At the DFT (r2SCAN) level, Ni₂Sn₃ [P-3m1] shows a volumetric mass density of 8.295 g/cm³, an avg. NN distance r_NN of 2.633 angstrom, a lattice parameter a of 4.248 angstrom, a c-axis lattice parameter of 6.066 angstrom and an average distance between Sn and its 6 nearest neighbours of 2.775 angstrom.

According to DFT-PBEsol, FeRuAlP [Pmm2] (m/n superlattice, m = 2, n = 2) has a D(E) averaged from about 0.4 eV below to about 0.4 eV above E_F of 0.674 states/eV per atom, a spin polarisation near the Fermi level of -20.62 % and a largest atomic spin magnetic moment of 1.843 Bohr magnetons.

At the r²SCAN+D4 level, Al₂PSb [R-3m] shows a D(E) averaged from about 0.4 eV below to about 0.4 eV above E_F of 0.327 states/eV per atom.

At the DFT (r2SCAN) level, HfVNi₂Ge₂ [Pmm2] (m/n superlattice, m = 2, n = 2) shows an average distance between Hf and its 14 nearest neighbours of 2.841 angstrom.